First-principles data

- corundum (alumina), oxygen-site carbon adjacent to aluminum-site zinc, charge +2, spin 1/2, about C1 symmetry, nucleus: O with 1 C at 1.41 Å and 2 Al at 1.88 to 1.98 Å, 1.41 Å from the atom with the most spin: DD-PBE0 on HSE06 geometries Fermi contact hyperfine coupling a<sub>iso</sub> of ¹⁷O -11.5 MHz, ¹⁷O dipolar hyperfine coupling T (A∥ = a<sub>iso</sub> + 2T) -15.5 MHz, ¹⁷O C<sub>Q</sub> -8.03 MHz, local spin population from Voronoi analysis 0.079 electrons